DFT results

With r2SCAN, we obtain for AlCd2Ca (Cmcm, No. 63) a crystallographic density D_x of 5.22 g/cm3, a ΔE vs. competing phases of 12 meV atom⁻¹, an atomization energy per atom of 2.24 eV per atom and a D(E_F) of 0.29 per eV per atom.